Simulation summary

With SevenNet-l3i5 (machine-learned potential), we obtain for cubic NiLa3O (space group Pm-3m, cubic) a bulk modulus B of 47 GPa.
Calculations on zinc-blende BP (space group F-43m) (-3.6% biaxial strain in the (111) plane) with r2SCAN+D3(BJ) yield a strain energy of 49.23 meV/atom and an average in-plane stress (tensile positive) of -19.82 GPa.
Calculations on cubic VRhGe (space group F-43m, cubic) (at the lattice parameters of VCoGe) with DFT-LDA yield a calculated E_gap of 0.15 eV.
With HSE12s, we obtain for Ti2PdAl3 (space group R-3m) (remark: without LO-TO splitting) a top zone-centre optical mode of 513 1/cm.
With r2SCAN meta-GGA, we obtain for Pb2GeSi (space group I212121) a crystal density of 7.030 g/cm3, a mean distance to the closest neighbouring atom of 2.594 Å, a lattice constant a of 6.234 Å, a cell length b of 6.239 Å, a cell length c of 12.52 Å and an average nearest-neighbor distance around Pb (CN = 4) of 2.837 Å.
With GFN1-xTB (tight binding), we obtain for orthorhombic Ga2Al2As3Sb (space group Cmm2, orthorhombic) (+1% [010] uniaxial strain) (remark: without LO-TO splitting) a top zone-centre optical mode of 333 1/cm.
With DFT-LDA, we obtain for orthorhombic Cd4HgS4Te (space group Imm2, orthorhombic) (+2% equibiaxial strain in (001), other strain components zero) a strain energy of 8.040 meV/atom and an average in-plane stress (tensile positive) of 2.361 GPa.
Calculations on monoclinic Y6C3Se2S (space group C2/m, monoclinic) (at p = 4.5 GPa) with DFT (PBEsol) yield an atomic volume of 18.4 Å³/atom.